Calculated properties

| Crystal | Symmetry | Method | Remark | Result |
|---|---|---|---|---|
| IrMgNd4 | F-43m | r2SCAN meta-GGA | metallic, and in good metals electrons carry most of the heat | electronic thermal conductivity by Wiedemann Franz at 300 K 3.8 W/(m K); bulk over shear modulus 2.27; longitudinal sound speed 3.37 km/s; transverse sound speed 1.78 km/s; mean sound speed 1.99 km/s; Debye temperature 191 K; minimum lattice thermal conductivity 0.40 W/(m K) |
| Fe4CuZn4 | I4/mmm | r2SCAN meta-GGA | - | reflectance (450 nm) 47 %; reflectance (550 nm) 55 %; reflectance (633 nm) 59 %; reflectance (650 nm) 60 % |
| rock-salt CdTe | Fm-3m | r2SCAN+rVV10 | - | elastic constant (C11) 99.4 GPa; elastic constant (C12) 36.2 GPa; elastic constant (C44) 18.9 GPa |
| Au6BaSb2 | P4/mmm | r2SCAN meta-GGA | - | absorption of a small sphere in water (400 to 700 nm) 17 μm²/μm³; absorption of a small sphere in water (700 to 1350 nm) 6.4 μm²/μm³ |
| Pd4Sc3Si4 | Immm | r2SCAN meta-GGA | - | states at the Fermi level per eV per atom of its element (Sc 3d) 0.81; states at the Fermi level per eV per atom of its element (Pd 4d) 0.27; states at the Fermi level per eV per atom of its element (Si 3p) 0.39 |
| CsTlPbF6 | P312 | r2SCAN meta-GGA | - | calculated least direct gap 3.66 eV; calculated band gap with spin-orbit coupling 3.57 eV |
| Ba2CuZnMn2F14 | C2/c | HSE06 hybrid DFT | - | sizes of the largest moments within atomic spheres (Mn) 3.26 μB; sizes of the largest moments within atomic spheres (Cu) 0.82 μB |
| NiTiY | P4/nmm | r2SCAN meta-GGA | - | mean Bader basin volume (Y) 18.3 Å³; mean Bader basin volume (Ti) 12.4 Å³; mean Bader basin volume (Ni) 27.4 Å³ |
| pyrochlore dysprosium titanate | - | r2SCAN meta-GGA | - | distance to the next valence band 0.00 eV |
| AgMnP2O8 | C2/m | r2SCAN+U shifted to the HSE06 gap | - | refractive index at 589 nm (at 40° from a) 2.28; refractive index at 589 nm (along b) 2.32; refractive index at 589 nm (at 43° from c) 2.87 |
| Au8Pt | I4/mmm | r2SCAN meta-GGA | - | mean Bader charge (Pt) -0.11 e; mean Bader charge (Au) 0.01 e |
| Rb2AgRhBr6 | P-3m1 | HSE06 hybrid DFT | - | calculated least direct gap 2.28 eV; calculated band gap with spin-orbit coupling 2.19 eV |